{"formula": "Bi3CmS6", "sg": "P21/m, No. 11", "xc": "r²SCAN+rVV10", "Cm spin moment magnitude (with SOC) [Bohr magnetons]": 6.57}
{"formula": "BaCmCl5", "sg": "C2/c, No. 15", "xc": "r²SCAN+rVV10", "Cm spin moment magnitude (with SOC) [Bohr magnetons]": 6.55, "net spin moment μS from a spin-orbit calculation [μB per formula unit]": 6.84}
{"formula": "Am3SbTe2", "sg": "Immm", "xc": "r²SCAN+rVV10", "modulus of the Am atomic spin moment with SO coupling [Bohr magnetons]": 6.26, "modulus of the Sb atomic spin moment with SO coupling [Bohr magnetons]": 0.17, "net spin moment μS from a spin-orbit calculation [μB per formula unit]": 19.58}
{"formula": "Au12In3Mn", "sg": "P4/mmm, No. 123", "xc": "r2SCAN", "modulus of the Mn atomic spin moment with SO coupling [Bohr magnetons]": 4.35}